crystal; symmetry; theory; {0001} Wulff area fraction [%]
BaCo2In9; P6/mmm, no. 191; r2SCAN+rVV10; 3.4
PbSb2O6-type SrSb2O6; P-31m, no. 162; DFT (r2SCAN); 10.7
LiEuCu2Ge2; P-3m1, no. 164; DFT (r2SCAN); 0.7
Sc5Ge3; P6_3/mcm, no. 193; DFT (r2SCAN); 1.5
La10Sn3Sb3; P-62m; r2SCAN+rVV10; 7.3
AlB2; P6/mmm; DFT (r2SCAN); 23
Sc2ZrN3; P-3m1, no. 164; DFT (r2SCAN); 0.0
ordered Sc1.5Al0.5N; P6_3/mmc, no. 194; DFT (r2SCAN); 11.7